Computed values

Mg segregated to the coincidence interface between W(001) and TiN(001) (most stable site, one solute atom per 0.80 nm², matched at 8:9 surface cells, rotated by 45°, TiN strained by -0.2% and -0.2%) was studied in DFT (r2SCAN) (remark: an idealized interface, with no sites tried inside the TiN), where its closest Mg-N separation at the solute atom equals 2.59 angstrom, its closest Mg-Ti separation at the solute atom equals 2.66 angstrom, its closest Mg-W separation at the solute atom equals 2.73 angstrom, its net Bader charge of the Mg solute equals 1.55 e and its site volume of the Mg solute from Voronoi tessellation equals 16.5 Å3.